{"compound": "α-cristobalite SiO2(101) with 4.9 single silanols per nm²", "system": "band of the O-H stretch of hydrogen-bonded OH2 bonded to Y (one mode per cell) at the reacting site before the step Y-O-H* + HfCl4 → Y-O-HfCl3* + HCl (earlier: YCp3 binds at O-H and loses Cp as CpH, then H2O replaces the grafted group's Cp with OH, releasing CpH (twice)), 1.6 nm² cell", "method": "rev-vdW-DF2", "remark": "not checked against measurements; one OH had gained or lost an atom beforehand, which the equation doesn't show", "infrared intensity (per cell, field normal to the surface) [km/mol]": 140}